Simulation summary

1. gas-phase dissociation BMeBr2⁺ → BMeBr + Br⁺: ωB97M-V//ωB97X-D3(BJ) (remark: not checked against measurements) reaction energy for dissociation at 0 K 6.03 eV
2. gas-phase fragmentation of the PbH₄⁻ anion to H⁻ and neutral PbH₃: ωB97M-V//ωB97X-D3(BJ) (remark: not checked against measurements; the ion is at best metastable) reaction energy for dissociation at 0 K 1.95 eV
3. gas-phase dissociation Ru(PMe3)⁻ → Ru⁻ + PMe3: ωB97M-V//ωB97X-D3(BJ) (remark: not checked against measurements; unsure, as CCSD(T) disagrees; spin-contaminated; an atom's spin-orbit lowering may be too small) reaction energy for dissociation at 0 K 0.90 eV
4. gas-phase dissociation SeMe(vinyl)⁺ → Se(vinyl) + CH3⁺: ωB97M-V//ωB97X-D3(BJ) (remark: not checked against measurements) reaction energy for dissociation at 0 K 4.29 eV